First-principles data

1. monoclinic ThTiO4 (P2/c, no. 13): DFT-r2SCAN theoretical density 7.49 g/cc, energy relative to competing phases 24 meV/atom, cohesive energy 7.38 eV per atom
2. LiV4O5 (P-1): r2SCAN+U magnetic moment 0.0 Bohr magnetons per atom